DFT results

[r2SCAN+rVV10] initially bare Si(111), with adatoms and rest atoms (2×2), after adsorbing 3.9 F per nm², 1.53 nm² cell (remark: this method missed its lab check on level shifts): vacuum-referenced VBM of the slab's upper half = -5.83 eV, local LUMO energy in the slab's upper half (vacuum level as zero) = -4.88 eV